{"compound": "(0001) surface of LaF₃", "system": "reaction La* + 3 F* + 3 Si(CH3)3(OCH3)(g) → La vacancy + La(OCH3)3(g) + 3 SiF(CH3)3(g) at a top La atom (originally bonded to 9 F), 1.33 nm² cell", "method": "ωB97M-V//r2SCAN+rVV10", "remark": "r2SCAN+rVV10 missed its lab check on which materials etch", "overall energy of reaction per atom etched [eV]": 6.92}
{"compound": "ScF₃ in its bulk form", "space_group": "Pm-3m", "system": "etch reaction ScF3(s) + 2 Hacac(g) → ScF(acac)2(g) + 2 HF(g)", "method": "ωB97M-V//r2SCAN+rVV10", "remark": "only r2SCAN+rVV10 has a lab check's verdict", "overall energy of reaction per atom etched [eV]": 2.46}
{"compound": "HfF4(100)", "system": "reaction Hf* + 4 F* + 2 H2(g) → Hf vacancy + HfH2F2(g) + 2 HF(g) at a top Hf atom (originally bonded to 6 F), 1.52 nm² cell", "method": "r2SCAN+rVV10", "remark": "this method missed its lab check on which materials etch", "overall energy of reaction per atom etched [eV]": 8.15}
{"compound": "bare (0001) surface of α-Al₂O₃", "system": "reaction Al* + 3 HCl(g) + 2 CO(g) → Al vacancy holding 3 H + AlCl3(CO)2(g) at a top Al atom (originally bonded to 3 O), 1.37 nm² cell", "method": "RPBE//r2SCAN+rVV10", "remark": "not checked against measurements; the last uptake includes an O atom's return to its site", "overall energy of reaction per atom etched [eV]": -1.75}